Simulation summary

Task: estimate the DFT-r2SCAN result for Ho₂O₇Ru₂ pyrochlore.
Answer: electron effective mass 1.30 electron masses

Task: estimate the DFT-r2SCAN result for magnesium hafnium oxide (MgHfO₃) (Pnma).
Answer: electron effective mass 1.20 electron masses

Q: What does DFT-r2SCAN give for thallium lead plutonium oxide (Tl₄PbPu₃O₁₂) (Im-3m)?
A: The electron effective mass is 4.50 electron masses.

Q: What does r2SCAN+rVV10 give for BrF₃Hg₂ (C2/m)?
A: The electron effective mass is 0.32 electron masses.

Q: What does DFT-r2SCAN give for intermetallic CsRb₂Au₃ (P4/mmm)?
A: The electron effective mass is 0.27 electron masses.

Q: What does r2SCAN+U give for Fe₂GaO₇Sr₂Y (Cc)?
A: The electron effective mass is 0.55 electron masses.

Q: What does r2SCAN+rVV10 give for C₇H₁₀B₂O₅ (P-1)?
A: The electron effective mass is 4.60 electron masses.

Task: estimate the DFT-r2SCAN result for potassium actinium oxide (KAcO₂) (R-3m).
Answer: electron effective mass 0.40 electron masses

Task: estimate the r2SCAN+rVV10 result for CuC₁₂N₄H₈Br₂ (P-1).
Answer: electron effective mass 18.00 electron masses

Task: estimate the r2SCAN+U+rVV10 result for potassium vanadium bromide (K₂VBr₅) (C2).
Answer: electron effective mass 22.00 electron masses

Task: estimate the DFT-r2SCAN result for lithium barium calcium phosphide (Li₂BaCaP₂) (P-3m1).
Answer: electron effective mass 0.53 electron masses

Task: estimate the DFT-r2SCAN result for Mg₅SSe₄ (Immm).
Answer: electron effective mass 0.32 electron masses